First-principles data

crystal	symmetry	method	principal component of the electric field gradient at the fluorine site [×10²¹ V/m²]	EFG asymmetry parameter η at the F site
C6H13FO5	P21	r²SCAN+rVV10	27.3	0.06